Simulation summary

HSE06 at r2SCAN's lattice gives a vacancy of Ga next to interstitial H in wurtzite GaN (P63mc) (charge -2, Cs symmetry) a H–N bond length at the defect of 1.030 Å and a H···N distance from the defect H atom to the nearest acceptor it points toward of 2.571 Å.

r²SCAN predicts that P on Si's site next to interstitial H in beta-Si3N4 (P63/m) (charge -2, C1 symmetry) has a H–N bond length at the defect of 1.023 Å, a H···N distance from the defect H atom to the nearest acceptor it points toward of 2.049 Å and a total spin magnetic moment of 0 μB.

RPBE at r2SCAN's lattice gives N on O's site next to interstitial H in HfSiO4 (I41/amd) (charge 0, C1 symmetry) a H–N bond length at the defect of 1.030 Å and a H···O distance from the defect H atom to the nearest acceptor it points toward of 2.083 Å.

RPBE at r2SCAN's lattice predicts that a H interstitial (H_i) in AlN (aluminum nitride) (charge +1, C3v symmetry) has a H–N bond length at the defect of 1.016 Å and a H···N distance from the defect H atom to the nearest acceptor it points toward of 2.545 Å.